formula; space group; system; method; ²⁷Al quadrupolar coupling constant [MHz]; integrated spin magnetization in the atom's Voronoi volume [electrons]
sapphire (aluminium oxide); -; H_i-N_O complex, charge +1, spin 1/2, about C1 symmetry, nucleus: Al with 5 O at 1.82 to 2.01 Å and 1 N at 2.18 Å, 2.18 Å from the atom with the most spin; DD-PBE0 on HSE06 geometries; 4.83; 0.005
wurtzite aluminum nitride; P6_3mc; Vac_N-Vac_Al complex, charge -1, spin 1/2, about Cs symmetry, nucleus: Al with 4 N at 1.85 to 1.91 Å, 3.03 Å from the atom with the most spin, mean of 2 alike; PBEsol on HSE06 geometries; -3.31; 0.005